[hybrid DFT (HSE06)] Al1 H4 Li1 (110) (space group P-43m), d_slab = 8.5 Å: calculated band gap E_g = 4.86 eV
[PBE+D3(BJ)] Re1 S4 W1 (space group Cm), 2D sheet, 1 layer thick: work function φ = 4.36 eV